Simulation summary

PH3 adsorbed on α-quartz SiO2(0001) with 9.7 geminal silanols per nm², coverage 0.70 per nm², intact | r²SCAN+rVV10 | deformation energy of the surface 0.01 eV | deformation energy of the adsorbate 0.00 eV | interaction energy of the deformed adsorbate and surface -0.26 eV | nonlocal dispersion term of the adsorption energy -0.12 eV | zero-point energy change on adsorption 0.03 eV | highest harmonic wavenumber of the adsorbate 2412 cm-1
InGaZnO₄ quenched into the amorphous state at 270 K ps⁻¹, O atom (bonded to 2 In, 1 Ga and 1 Zn; 2.74 Å from the defect) at an O vacancy (charge 0; the missing O was bonded to 2 In and 1 Ga; nearest metals In at 1.0 Å, In at 2.2 Å, Ga at 2.9 Å, Ga at 3.4 Å and Zn at 3.7 Å) | HSE06 on r²SCAN geometries (remark: such values missed their lab check; a learned potential made the glass; the structure isn't a minimum in HSE06) | quadrupole coupling C_Q of ¹⁷O 3.10 MHz
a 2-atom Rh cluster on Ag(111), lowest form found, unreacted with the surface | RPBE (remark: the same calculation in r2SCAN+rVV10 missed its lab check) | binding energy per atom against isolated adatoms (positive if bound) 0.65 eV | energy to detach one atom as an isolated adatom 1.29 eV | energy per atom relative to the bulk metal 2.09 eV | binding energy per atom against free atoms (positive if bound) 2.90 eV
an extra Mg atom in amorphous AlN, charge 0, mean over cells' lowest sites | DD-PBE0 on r²SCAN geometries (remark: not checked against measurements; a learned potential made the glass) | solution energy (against a free Mg atom) -0.71 eV
aqueous-phase [Co(SO₄)(H₂O)₅], octahedral, quartet, ligand bound by 1 sulfuryl O; ligand, in any protonation state: sulfate | B3LYP-D4/C-PCM with no outer waters | bond length from Co to the ligand's sulfuryl O 2.071 Å | shortest bond length from Co to water 2.129 Å | longest bond length from Co to water 2.142 Å
Al3Ti (I4/mmm), free-standing 1.14 nm thick (112) film, D022 structure, 5 atomic layers | RPBE on rescaled r²SCAN geometries (remark: not checked against measurements) | excess energy over the bulk crystal (0 K) 0.243 eV/atom | excess energy per nominal surface area (0 K) 1.38 J/m²
elemental ruthenium, diffusion of interstitial carbon, path: the lowest for long-range travel along one line | DFT (PBEsol) (remark: a rival form or path lies close; this method missed its lab check) | lowest principal value of the saddle's elastic dipole less the ground state's orientation average (positive if it expands the crystal) -10.4 eV | middle principal value of the saddle's elastic dipole less the ground state's orientation average (positive if it expands the crystal) 11.0 eV | highest principal value of the saddle's elastic dipole less the ground state's orientation average (positive if it expands the crystal) 11.0 eV
SrPdTl2 (Cmcm), r2SCAN structure, axes a < c < b | r²SCAN + Boltzmann transport with a constant mean free path (remark: not checked against measurements) | transverse orbital magnetoresistance Δρ/ρ (averaged over three axes, with field times mean free path at 100 T nm) 3.1 % | transverse orbital magnetoresistance Δρ/ρ (averaged over three axes, with field times mean free path at 1000 T nm) 63 % | longitudinal orbital magnetoresistance Δρ/ρ (averaged over three axes, with field times mean free path at 100 T nm) 1.3 % | longitudinal orbital magnetoresistance Δρ/ρ (averaged over three axes, with field times mean free path at 1000 T nm) 19 %
In₂Bi (P6₃/mmc), r²SCAN geometry | PBEsol + Boltzmann transport with a constant mean free path (remark: the same calculation in r2SCAN missed its lab check; without dispersion, so weakly bound layers or chains may lie too far apart) | apparent carrier density from the size of the mean Hall coefficient at 295 K 1.58 ×10²² cm⁻³ | Hall mobility at 295 K per nm of mean free path 3.04 cm²/(V s)
reaction IrF6(g) + B2H6(g) → Ir(s) + 2 BF3(g) + 3 H2(g) | rev-vdW-DF2 (remark: this method missed its lab check, putting depositions too far uphill) | electronic reaction energy -12.25 eV | reaction free energy with each gas at 1 bar (200 °C) -14.32 eV | reaction free energy with each gas at 1 bar (300 °C) -14.69 eV | reaction free energy with each gas at 1 bar (400 °C) -15.06 eV
monoclinic hafnium dioxide, substitutional sodium impurity at the hafnium site, net spin moment: 2 μB for charge +1, 1 μB for charge 0 | DFT (r2SCAN) (remark: the same atoms are lower as another defect; one charge would lose its carrier to a band; from an extrapolated curve; such values missed their lab check) | relaxation energy (charge +1, from the geometry of charge 0) 0.84 eV | Huang Rhys factor (charge +1, from the geometry of charge 0) 32
the reaction SiI2CH3* → SiICH3* + I* on Si-terminated TaSi2(10-12) | harmonic transition-state theory on optB88-vdW//rev-vdW-DF2 (remark: the same calculation in rev-vdW-DF2 missed its lab check on barriers) | log10 of the forward rate constant in s⁻¹ (200 °C) 11.6 | log10 of the forward rate constant in s⁻¹ (300 °C) 11.8 | log10 of the forward rate constant in s⁻¹ (400 °C) 12.0